Simulation summary

At the a mean-field microkinetic model on rev-vdW-DF2 (worse than guessing on published processes) level, Ru-on-Ru(0001) ALD (thermal, first reactant Ru(cod)(CO)3, second HI, third H2) (doses: 10 Pa for 2 s then 100 Pa for 10 s then 100 Pa for 10 s, with 5 s purges, cod: 1,5-cyclooctadiene) (remark: this model missed its lab check; the model has no sink for the precursor's carbon, so any that stays limits growth; no growth of Ru; that may be false, as this functional puts deposition too far uphill) shows a net Ru growth per cycle at 100 °C of 0.00 atoms/nm².